Q: What does band alignment (HSE06, as a correction to r²SCAN) give for the (010) surface of CaMgGaTaO6 (space group Pc) (against: SiC) (remark: about 0.5 eV less on a face of like energy)?
A: The HSE06 minimum band offset with respect to cubic SiC is 1.35 eV.